cubic NaI (space group Fm-3m, cubic), (110)-oriented surface, film thickness 11.3 Å
functional: GGA-PBE
remark: doubtful: it includes the strain energy of another functional's geometry
surface formation energy: 0.2 J m⁻²

rh-In2O3, (0001)-oriented surface, film thickness 4.8 Å
functional: SevenNet-0+D3(BJ) (machine-learned potential)
surface formation energy: 1.3 J m⁻²

trigonal Zr2HfN3 (space group P-3m1, trigonal), (10-10)-oriented surface, film thickness 11.1 Å
functional: PET-MAD-S 1.6 (machine-learned potential)
surface formation energy: 2.6 J m⁻²

chalcopyrite InAgSe2 (space group I-42d, tetragonal), (110)-oriented surface, film thickness 6.6 Å
functional: GGA-PBE
surface formation energy: 0.3 J m⁻²